Computed values

At the PBEsol+D3 level, neutral boron on the phosphorus site in cristobalite-like BPO4 (30-atom cell) shows a total magnetization of the cell of 2 μ_B and a maximum site-projected spin moment of 0.426 μ_B.